First-principles data

According to TASK on r2SCAN+rVV10 geometries, a short-circuited W(110)/Hf0.5Zr0.5O2(001)/W(110) capacitor with a polar Pca2_1 film (8 cation planes thick, ordered alloy, bcc W strained to fit the film, abrupt single-domain model, polarization counted from cubic fluorite, with 1/2 O added for each outermost cation at its top interface, at the top electrode) (remark: the same calculation in r2SCAN+rVV10 missed its lab check; includes any change in the interface's bonding) has a ferroelectric modulation of the electron barrier height (polarisation away from minus towards the electrode) of 0.21 eV.
According to RPBE on r2SCAN+rVV10 geometries, ferroelectric orthorhombic (Pca2_1) Hf0.5Zr0.5O2(001) sandwiched between RuAl(110) electrodes under short-circuit conditions (8 cation planes thick, ordered alloy, CsCl-type RuAl strained to fit the film, abrupt single-domain model, polarization counted from cubic fluorite, with 1 O added for each outermost cation at its top interface, at the bottom electrode) (remark: the same calculation in r2SCAN+rVV10 missed its lab check; an electrode reconstructed; includes any change in the interface's bonding) has a ferroelectric modulation of the electron barrier height (polarisation away from minus towards the electrode) of -0.15 eV.
According to RPBE on r2SCAN+rVV10 geometries, a short-circuited RuO2(100)/Hf0.5Zr0.5O2(001)/RuO2(100) capacitor with a polar Pca2_1 film and O-terminated electrodes (8 cation planes thick, ordered alloy, rutile RuO2 strained to fit the film, abrupt single-domain model, polarization counted from cubic fluorite, with 1/2 H added for each outermost cation at its top interface, at the bottom electrode) (remark: the same calculation in r2SCAN+rVV10 missed its lab check; an electrode reconstructed; sensitive to spin; includes any change in the interface's bonding) has a ferroelectric modulation of the electron barrier height (polarisation away from minus towards the electrode) of 1.47 eV.
At the PBEsol with a finer k-mesh on r2SCAN+rVV10 geometries level, a capacitor stack at 0 V (film: wurtzite Al0.67Sc0.33N (0001), both electrodes: Ru (0001)) (8 cation planes thick, ordered alloy with zigzag chains of the rarer cation, hcp Ru strained to fit the film, abrupt single-domain model, with 1 N added for each outermost cation at its top interface, at the top electrode) (remark: the same calculation in r2SCAN+rVV10 missed its lab check; includes any change in the interface's bonding) shows a ferroelectric modulation of the electron barrier height (polarisation away from minus towards the electrode) of 0.41 eV.
According to PBEsol on r2SCAN+rVV10 geometries, a short-circuited Rh(111)/ZrO2(001)/Rh(111) capacitor with a polar Pca2_1 film (8 cation layers, mismatch taken up by straining the fcc Rh, abrupt interfaces, no domain walls, P = 0 taken at cubic fluorite) (remark: the same calculation in r2SCAN+rVV10 missed its lab check; includes any change in the interface's bonding) has a ferroelectric modulation of the electron barrier height (polarisation away from minus towards the electrode) of -0.65 eV.
At the TASK on r2SCAN+rVV10 geometries level, a short-circuited Mo(110)/ZrO2(001)/Mo(110) capacitor with a polar Pca2_1 film (8 cation planes thick, bcc Mo strained to fit the film, abrupt single-domain model, polarization counted from cubic fluorite, with 1/2 O added for each outermost cation at its top interface, at the top electrode) (remark: the same calculation in r2SCAN+rVV10 missed its lab check; includes any change in the interface's bonding) shows a ferroelectric modulation of the electron barrier height (polarisation away from minus towards the electrode) of -0.11 eV.
At the PBEsol with a finer k-mesh on r2SCAN+rVV10 geometries level, FE Hf0.5Zr0.5O2(111) (Pca2_1) between (111)-oriented platinum plates with no voltage across them (tFE = 8 cation layers, ordered alloy, Pt (FCC) strained to match the FE, single domain, abrupt metal/FE interfaces, P = 0 for cubic fluorite) (remark: the same calculation in r2SCAN+rVV10 missed its lab check; an electrode reconstructed; includes any change in the interface's bonding) shows a ferroelectric modulation of the electron barrier height (polarisation away from minus towards the electrode) of 0.01 eV.
At the RPBE on r2SCAN+rVV10 geometries level, (001)-oriented o-ZrO2 (Pca2_1) between two shorted LaNiO3(001) electrodes terminated by LaO planes (cation-plane thickness 8, cubic LaNiO3 perovskite electrodes strained to the film, idealized abrupt single-domain model, P measured from cubic fluorite) (remark: the same calculation in r2SCAN+rVV10 missed its lab check; the electrode is strained by up to 5.7%; an electrode reconstructed; includes any change in the interface's bonding) shows a ferroelectric modulation of the electron barrier height (polarisation away from minus towards the electrode) of 0.34 eV.
According to TASK on r2SCAN+rVV10 geometries, a short-circuited Mo(110)/Hf0.5Zr0.5O2(001)/Mo(110) capacitor with a polar Pca2_1 film (film: 8 cation layers, ordered alloy, single domain, electrodes: BCC Mo strained to film, interfaces: abrupt, polarization reference: cubic fluorite) (remark: the same calculation in r2SCAN+rVV10 missed its lab check; includes any change in the interface's bonding) has a ferroelectric modulation of the electron barrier height (polarisation away from minus towards the electrode) of 0.08 eV.
According to r2SCAN+rVV10, a short-circuited TiN(111)/Hf0.5Zr0.5O2(001)/TiN(111) capacitor with a polar Pca2_1 film and Ti-terminated electrodes (8 cation planes thick, ordered alloy, rock-salt TiN strained to fit the film, abrupt single-domain model, polarization counted from cubic fluorite, with Ta in place of all the outermost cations and 1/2 O added for each outermost cation at its top interface, at the top electrode) (remark: this method missed its lab check; includes any change in the interface's bonding) has a ferroelectric modulation of the electron barrier height (polarisation away from minus towards the electrode) of 0.14 eV and an effective interfacial screening length of 0.012 angstrom.
According to PBEsol with a finer k-mesh on r2SCAN+rVV10 geometries, a shorted capacitor of polar (Pca21) Hf0.5Zr0.5O2 (111) between Ru(0001) electrodes (6 cation planes thick, ordered alloy, hcp Ru strained to fit the film, abrupt single-domain model, polarization counted from cubic fluorite, with Al in place of the metal of the electrode's first plane at its top interface, at the top electrode) (remark: the same calculation in r2SCAN+rVV10 missed its lab check; includes any change in the interface's bonding) has a ferroelectric modulation of the electron barrier height (polarisation away from minus towards the electrode) of -0.22 eV.
According to PBEsol on r2SCAN+rVV10 geometries, a shorted capacitor of polar (Pca21) ZrO2 (001) between W(110) electrodes (8 cation planes thick, bcc W strained to fit the film, abrupt single-domain model, polarization counted from cubic fluorite, with 1/2 O removed and 1/2 N added for each outermost cation at its top interface, at the bottom electrode) (remark: the same calculation in r2SCAN+rVV10 missed its lab check; includes any change in the interface's bonding) has a ferroelectric modulation of the electron barrier height (polarisation away from minus towards the electrode) of -0.33 eV.
According to RPBE on r2SCAN+rVV10 geometries, a zero-bias junction of w-Ga0.67Sc0.33N(0001) with Rh-terminated RhAl(001) on both sides (single-domain ordered alloy film of 8 cation planes, less abundant cation in zigzag chains, atomically sharp contacts to CsCl-type RhAl strained to the film) (remark: the same calculation in r2SCAN+rVV10 missed its lab check; includes any change in the interface's bonding) has a ferroelectric modulation of the electron barrier height (polarisation away from minus towards the electrode) of 0.47 eV.
According to TASK on r2SCAN+rVV10 geometries, a shorted capacitor of wurtzite Al0.67Sc0.33N (0001) between Mo(110) electrodes (8 cation planes thick, ordered alloy with zigzag chains of the rarer cation, bcc Mo strained to fit the film, abrupt single-domain model, with Ru in place of the metal of the electrode's first plane at its top interface, at the top electrode) (remark: the same calculation in r2SCAN+rVV10 missed its lab check; an electrode reconstructed; includes any change in the interface's bonding) has a ferroelectric modulation of the electron barrier height (polarisation away from minus towards the electrode) of 0.32 eV.
At the RPBE on r2SCAN+rVV10 geometries level, a capacitor stack at 0 V (film: wurtzite AlN (0001), both electrodes: Ru (0001)) (8 cation planes thick, hcp Ru strained to fit the film, abrupt single-domain model, with 1/3 N added for each outermost cation at its top interface, at the bottom electrode) (remark: the same calculation in r2SCAN+rVV10 missed its lab check; includes any change in the interface's bonding) shows a ferroelectric modulation of the electron barrier height (polarisation away from minus towards the electrode) of -0.12 eV.
According to TASK on r2SCAN+rVV10 geometries, a shorted capacitor of polar (Pca21) Hf0.5Zr0.5O2 (001) between Si-ended CoSi2(001) electrodes (8 cation planes thick, ordered alloy, fluorite-type CoSi2 strained to fit the film, abrupt single-domain model, polarization counted from cubic fluorite, with 1/2 O added and 1/2 H added for each outermost cation at its top interface, at the bottom electrode) (remark: the same calculation in r2SCAN+rVV10 missed its lab check; the electrode is strained by up to 5.1%; an electrode reconstructed; electrons in the film probably pin an interface's barrier; includes any change in the interface's bonding) has a ferroelectric modulation of the electron barrier height (polarisation away from minus towards the electrode) of -0.24 eV.
At the r2SCAN+rVV10 level, a zero-bias junction of w-AlN(0001) with Ti-terminated TiN(111) on both sides (8 cation planes thick, rock-salt TiN strained to fit the film, abrupt single-domain model, with 2/3 N added for each outermost cation at its top interface, at the bottom electrode) (remark: this method missed its lab check; an electrode reconstructed; includes any change in the interface's bonding) shows a ferroelectric modulation of the electron barrier height (polarisation away from minus towards the electrode) of -0.42 eV and an effective interfacial screening length of -0.014 angstrom.
At the PBEsol with a finer k-mesh on r2SCAN+rVV10 geometries level, a shorted capacitor of wurtzite Ga0.67Sc0.33N (0001) between Si-ended NiSi2(111) electrodes (8 cation planes thick, ordered alloy with zigzag chains of the rarer cation, fluorite-type NiSi2 strained to fit the film, abrupt single-domain model) (remark: the same calculation in r2SCAN+rVV10 missed its lab check; includes any change in the interface's bonding) shows a ferroelectric modulation of the electron barrier height (polarisation away from minus towards the electrode) of 0.12 eV.
At the r2SCAN+rVV10 level, a short-circuited TaN(111)/Hf0.5Zr0.5O2(001)/TaN(111) capacitor with a polar Pca2_1 film and Ta-terminated electrodes (8 cation planes thick, ordered alloy, rock-salt TaN strained to fit the film, abrupt single-domain model, polarization counted from cubic fluorite, with 1/2 H added for each outermost cation at its top interface, at the bottom electrode) (remark: this method missed its lab check; an electrode reconstructed; includes any change in the interface's bonding) shows a ferroelectric modulation of the electron barrier height (polarisation away from minus towards the electrode) of -0.80 eV and an effective interfacial screening length of -0.060 angstrom.
At the TASK on r2SCAN+rVV10 geometries level, a polar tetragonal (P4mm) PbTiO3(001) slab between the (001) faces of two short-circuited aluminum electrodes (16 cation planes thick, ending in TiO2 below and PbO above, fcc Al strained to fit the film, abrupt single-domain model, at the top electrode) (remark: the same calculation in r2SCAN+rVV10 missed its lab check; carriers spilled into the film in r2SCAN+rVV10, so barriers and fields reflect a pinned band edge, not the interface; an electrode reconstructed; sensitive to the k-mesh; includes any change in the interface's bonding) shows a ferroelectric modulation of the electron barrier height (polarisation away from minus towards the electrode) of -0.06 eV.
According to RPBE on r2SCAN+rVV10 geometries, a zero-bias junction of w-Al0.67Sc0.33N(0001) with Ti-terminated TiN(111) on both sides (8 cation planes thick, ordered alloy with zigzag chains of the rarer cation, rock-salt TiN strained to fit the film, single domain, with Si in place of all the outermost cations at its top interface, at the bottom electrode) (remark: the same calculation in r2SCAN+rVV10 missed its lab check; the electrode is strained by up to 5.6%; an interface reacted; carriers spilled into the film in r2SCAN+rVV10, so barriers and fields reflect a pinned band edge, not the interface; includes any change in the interface's bonding) has a ferroelectric modulation of the electron barrier height (polarisation away from minus towards the electrode) of -1.17 eV.
At the PBEsol with a finer k-mesh on r2SCAN+rVV10 geometries level, FE Hf0.5Zr0.5O2(111) (Pca2_1) between (111)-oriented rhodium plates with no voltage across them (6 cation planes thick, ordered alloy, fcc Rh strained to fit the film, abrupt single-domain model, polarization counted from cubic fluorite, with 1/2 O removed and 1/2 N added for each outermost cation at its top interface, at the bottom electrode) (remark: the same calculation in r2SCAN+rVV10 missed its lab check; includes any change in the interface's bonding) shows a ferroelectric modulation of the electron barrier height (polarisation away from minus towards the electrode) of -0.16 eV.
According to LDA on r2SCAN+rVV10 geometries, a short-circuited W(110)/HfO2(001)/W(110) capacitor with a polar Pca2_1 film (8 cation planes thick, bcc W strained to fit the film, abrupt single-domain model, polarization counted from cubic fluorite, with 1/2 O removed and 1/2 N added for each outermost cation at its top interface, at the top electrode) (remark: the same calculation in r2SCAN+rVV10 missed its lab check; includes any change in the interface's bonding) has a ferroelectric modulation of the electron barrier height (polarisation away from minus towards the electrode) of 0.33 eV.
According to PBEsol on r2SCAN+rVV10 geometries, a polar tetragonal (P4mm) PbZr0.5Ti0.5O3(001) slab between the (001) faces of two short-circuited chromium electrodes (16 cation planes thick, ending in (Zr,Ti)O2 below and PbO above, ordered alloy, bcc Cr strained to fit the film, abrupt single-domain model, at the bottom electrode) (remark: the same calculation in r2SCAN+rVV10 missed its lab check; sensitive to spin; a band edge may be pinned at the Fermi level; carriers spilled into the film in r2SCAN+rVV10, so barriers and fields reflect a pinned band edge, not the interface; electrons in the film probably pin an interface's barrier; includes any change in the interface's bonding) has a ferroelectric modulation of the electron barrier height (polarisation away from minus towards the electrode) of 0.46 eV.